Simulation summary

compound & case & theory & remark & log10 of the ratio of the uptake rate on Mo(110) to that on Si3N4 at 150 °C & log10 of the ratio of the uptake rate on Mo(110) to that on Si3N4 at 250 °C & log10 of the ratio of the uptake rate on Mo(110) to that on Si3N4 at 350 °C \\
\hline
bare Mo(110) versus amorphous Si3N4 with 4.3 NH2 and 4.3 NH per nm² & initial uptake of bis(cyclopentadienyl)dihydridomolybdenum after the inhibitor acetylacetone (enol) (100 Pa; a layer with a one-molecule gap in each cell wherever it stays), precursor at 10 Pa & transition-state theory on r2SCAN+rVV10 (no better than guessing on published processes) & this method missed its lab check on sticking probabilities; first steps on ideal surfaces, not a film's selectivity; one patch of a glass that a learned potential made; the slab has a lower form; this approach missed its lab check on selectivity; uptake on Mo(110) may be too high & 6.3 & 5.2 & 4.4 \\